Calculated properties

| Crystal | Space group | Method | Result |
|---|---|---|---|
| Ba3Ca2Mg2Au4 | P-3m1 | DFT-r2SCAN | unscreened Drude plasma frequency ħω_p 3.01 eV; lowest bare plasma energy over all polarisations 2.49 eV; lowest plasmon excitation energy 3.72 eV; transparency bandwidth above the plasmon resonance 0.28 eV; quasi-static Q_LSPR (−ε_1/ε_2) at 633 nm 1.1; solar-weighted absorptance of an optically thick sample 32 % |
| OsClF3 | P-1 | DFT-HSE06 | theoretical E_g^dir 2.33 eV |
| FeScO2Cl2 | Pmm2 | r2SCAN+U+rVV10 | in-plane effective electron mass m*_e,∥ 34 m0; conduction-band density-of-states effective mass 17 m0; electron effective density of states (Nc) at 300 K 1.7e+21 per cm³; energy distance to the next-lowest conduction band with the same spin orientation 0.07 eV; hole effective mass 4.3 m0; intralayer hole effective mass 4.9 m0 |
| Zr2Ti2Zn | C2/c | DFT-r2SCAN | DOS at E_F 0.93 per eV per atom |
| V2FeNi9 | P4/mmm | DFT-r2SCAN | first-neighbor distance r(V–Ni) 2.46 Å; first-neighbor distance r(Fe–Ni) 2.48 Å; nearest-neighbour Ni–Ni distance 2.48 Å |
| CuMg30VO32 | P4/mmm | r2SCAN+U | first-neighbor distance r(Mg–O) 2.00 Å; first-neighbor distance r(V–O) 2.06 Å; first-neighbor distance r(Cu–O) 2.16 Å |
| Sr3CrSn2O9 | C2/m | r2SCAN+U | occupation n_2p per O atom 5.1; normalized first moment of the occupied O 2p projected density of states about the VBM -2.37 eV |
| La2Ni2Pd5In | P4/mbm | DFT-r2SCAN | occupation n_4d per Pd atom 9.3; occupied Pd 4d band centre relative to E_F -3.06 eV; occupation n_5s per In atom 1.2; occupied In 5s band centre relative to E_F -5.77 eV; occupation n_5p per In atom 2.1; occupied In 5p band centre relative to E_F -2.79 eV |
| In7Sn5 | Pmm2 | DFT-r2SCAN | lightness in the CIE L*a*b* color space 95; a* (CIELAB colour) 0.00; CIELAB yellow-blue coordinate b* 0.00; C*_ab 0.00 |
| ScTiSnC | P63mc | DFT-r2SCAN | 450 nm reflectance 46 %; 550 nm reflectance 51 %; 633 nm reflectance 54 %; 650 nm reflectance 54 % |
| Ba3In9Bi2 | Immm | DFT-r2SCAN | cell volume per atom 32 Å^3/atom |
| TlMnF4 | C2/c | r2SCAN+U | conduction-band effective mass 10° off the bc-plane normal 2.6 m0; electron m* at 10° relative to the c axis 6.4 m0; electron m* (∥ b) 11 m0 |